Formula & Space group & Case & Functional & Remark & Result \\
\hline
bixbyite In$_2$O$_3$ & Ia$\bar{3}$ & Ag$_\text{In}$ center, In sublattice position coordinated by 6 O atoms, mean separation 2.18 Å, total spin magnetization 0 μB (charge state +2), 1 μB (charge state +1) & HSE06 + one-dimensional multiphonon theory & a lower electronic state was found; the host also self-traps holes; the repulsion is overstated; such values missed their lab check badly, and real capture can be far faster & direct multiphonon hole capture cross-section at 300 K, charge state +1 6.9e-22 cm²; direct multiphonon hole capture cross-section at 150 K, charge state +1 1.1e-23 cm²; direct multiphonon hole capture cross-section at 450 K, charge state +1 5e-21 cm²; direct multiphonon hole capture coefficient at 300 K for the defect in charge state +1 3.6e-15 cm³/s; apparent activation energy E$_σ$ for hole capture at charge +1, from the cross-section near 300 K 0.14 eV \\
elementary step Al(C$_2$H$_5$)* + * → Al* + C$_2$H$_5$* on RuAl(110) (Al/Ru termination) & - & - & RPBE//rev-vdW-DF2 & - & E$_{TS}$ − E$_{IS}$, with the adsorbed reactant as initial state 1.23 eV \\
a-InGaZnO$_4$ (6.9 OH/nm²) & - & gain peak (mostly the symmetric C-H stretch of CH2 bonded to C and O) in the infrared difference spectrum (after less before, reacting groups only, field normal to the surface, 20 cm-1 line width) of the step O-H* + Si(OEt)4 → O-Si(OEt)3* + EtOH, 1.2 nm² surface cell & r2SCAN+rVV10 & not checked against measurements; one small patch, and a learned potential made the glass; the product may have lower forms & IR intensity gain per cell, expressed as a single line of equal peak height 21 km/mol \\
zincblende InP & F$\bar{4}$3m & Na$_\text{In}$ center, net magnetization 0 μB (q = 0), 1 μB (q = -1) & DFT-r2SCAN & the spin is unsure; one vibration describes it poorly; one charge would lose its carrier to a band; such values missed their lab check & effective harmonic phonon energy of the q = 0 potential energy curve in the 0/-1 configuration coordinate diagram 29 meV; effective harmonic phonon energy of the q = -1 potential energy curve in the 0/-1 configuration coordinate diagram 22 meV \\
Co-decorated Σ9 [1$\bar{1}$0] (221) symmetrical tilt GB in CsCl-type NiAl (Co on Al sites) & - & solute coverage of 4.06 nm⁻² & PBEsol + Landauer transport & the same calculation in r2SCAN missed its lab check on pure metals' clean boundaries; a lower structure may exist; the functionals differ widely on the added resistance; what a magnetic solute adds depends strongly on the functional; may not be converged & impurity-induced excess boundary resistance (resistance × area) 0.070 fΩ m²; RA product 1.13 fΩ m²; average electron reflection coefficient 54.7 %; specific Landauer conductance (per unit area) 0.4825 ×10¹⁵ S/m² \\
reaction Mo((CH3)3CN)2Cl2* → Mo(CH3C(CH2)(CH3)N)((CH3)3CN)Cl2* + H* on Mo(110) precovered with 2.3 (CH3)3CN per nm² & - & supercell area of 1.75 nm² & harmonic transition-state theory on optB88-vdW//rev-vdW-DF2 & the same calculation in rev-vdW-DF2 missed its lab check on clean surfaces' barriers; may be too fast, as any rise to the separated fragments isn't counted & log10 of the probability of reaction per impinging gas molecule at 300 °C, provided the layer does not block it 0.0 \\
amorphous oxide of In and Ga in the atomic ratio 1:2 & - & Ga atom (with a share of the trapped electrons; neighbours O at 1.78, 1.93 and 1.94 Å; nearest metal Ga at 2.39 Å; 2.5 Å from the defect) at an O vacancy holding one H (charge -1; as H on metal; the missing O was bonded to 3 Ga; nearest metals Ga at 1.9 Å, Ga at 2.2 Å, Ga at 2.5 Å, Ga at 2.5 Å and Ga at 2.9 Å) & HSE06 ΔSCF on r2SCAN geometries & not checked against measurements; a learned potential made the glass; metals trap two of the electrons, and in HSE06 such forms are almost never as stable as charge +1; includes a lasting rearrangement of the glass; without the cell's charged background, about 0.2 eV higher per unit of positive charge & ΔBE(Ga 2p) relative to the Ga mean in the defect-free film -0.87 eV \\
wurtzite ZnO with Ca on 25% of the cation sites & - & (0001) film at -3% biaxial strain, one quasi-random Zn36Ca12O48 cell, lowest unconstrained path found for polarization reversal in 48 formula units & DFT-PBEsol & not checked against measurements & ferroelectric switching barrier 48.1 meV per formula unit \\
amorphous mixed oxide of indium, gallium and zinc in the atomic proportions 5:1:3 & - & O atom (of those within 4 Å) whose 1s level changes most at interstitial H (charge -1) & HSE06 ΔSCF on r2SCAN geometries & not checked against measurements; a learned potential made the glass; without the cell's charged background, about 0.2 eV higher per unit of positive charge; some sites include a lasting rearrangement of the glass; most sites probably have a lower form & site-averaged O 1s CLS (24 sites, site BE minus mean O BE in the defect-free film) -0.40 eV; O 1s chemical shift with respect to the average O 1s binding energy in the defect-free film, lowest of 24 sites -0.98 eV; ΔBE(O 1s) relative to the O mean in the defect-free film (max of 24 sites) 0.43 eV; O 1s XPS binding energy shift from the oxygen average of the defect-free film, mean of the 3 sites coordinated to 2 In and 1 Zn -0.69 eV; O 1s XPS binding energy shift from the oxygen average of the defect-free film, mean of the 5 sites coordinated to 2 In and 2 Zn -0.54 eV; O 1s XPS binding energy shift from the oxygen average of the defect-free film, mean of the 3 sites coordinated to 3 In and 1 Zn -0.69 eV \\
wurtzite AlN & - & Li$_\text{Al}$-B$_\text{Al}$ pair, charge 0, spin 1, about C1 symmetry, nucleus: N with 3 Al at 1.89 to 1.90 Å and 1 Li at 2.27 Å, 3.46 Å from the atom with the most spin & r2SCAN on HSE06 geometries & - & ¹⁴N nuclear quadrupole coupling constant 4.70 MHz; net spin within the atom's Voronoi cell 0.651 electrons \\
amorphous oxide of In and Ga in the atomic ratio 3:1 & - & O atom (neighbours In at 2.19 Å (which has 6 O), In at 2.23 Å (6 O), In at 2.29 Å (6 O), In at 2.36 Å (6 O)), pristine structure from quench run 6, 1 eV line broadening, absolute energy scale set by the measured peak of ZnO & LAK with a full core hole on r2SCAN geometries & such values missed their lab check; a learned potential made the glass & rising-edge energy at 0.25 Mb in the O K-edge absorption spectrum 531.08 eV; centre of gravity of the oxygen K-edge X-ray absorption spectrum over 528–548 eV 538.05 eV; position of the 1st of 4 absorption peaks at the O K edge 532.4 eV; photon energy of O K-edge absorption peak 2 of 4 538.7 eV; position of the 3rd of 4 oxygen K-edge X-ray absorption peaks 542.4 eV; energy position of peak 4 of 4 in the O K-edge X-ray absorption near-edge structure 545.0 eV \\
silicon substituted for carbon near the interface of SiO$_2$ with the (1$\bar{1}$00) face of 4H-SiC & - & 1.0 Å into the 4H-SiC from interface 2, at a site bonded to 4 Si, Fermi level at the VBM of 4H-SiC, against Si and graphite & DFT-r2SCAN & one site in one model; not checked against measurements & defect formation energy in charge state +1 3.75 eV; defect formation energy in charge state 0 3.94 eV \\
water-only wet etch step on an oxidized Zr nitride surface (cluster Zr(OH)$_3$-NH$_2$, Zr-N bond hydrolyzed) & - & model with 3 extra explicit waters, bond hydrolysis in pure water & ωB97M-V/SMD//B3LYP-D4 & this method missed its lab check; includes the metal's uptake of water; the metal may hold too few waters & ΔG of the product complex vs. separated reactants (25 °C) -93.2 kJ mol⁻¹ \\
Hf$_2$Si$_2$O$_5$N$_2$ with an amorphous structure & - & reaction Si-N + H2 → Si-H + H-N of one molecule with one Si-N bond, at one 1.68 Å bond picked as typical, with the attacked Si bonded to 2 O and 2 N, and the leaving N to 2 Si and 1 Hf at angles of 126° and 134° to the bond, in the product & r2SCAN+rVV10 & a learned potential made the glass; the attacked bond doesn't fully break & Si(attacked)–N(leaving) distance 1.90 Å; Si–H distance (attacked atom to the molecule's attacking atom) 1.48 Å; H(attacking)–H(transferred) distance 3.23 Å; N···H distance (leaving atom to transferred atom) 1.02 Å \\
NO adsorbed on the MeCp-precovered Ru(0001) surface (1.9 MeCp/nm²) & - & supercell area of 1.59 nm² & rev-vdW-DF2 & - & net atoms-in-molecules (AIM) charge of the adsorbate -0.78 e; adsorption-induced work function shift Δφ 0.20 eV; highest harmonic wavenumber of the adsorbate 1327 cm⁻¹ \\
zincblende GeSi & - & Nb$_\text{Si}$ center & r2SCAN with HSE06 band edges & - & ZPL energy for electron capture by the 0 charge state 0.66 eV \\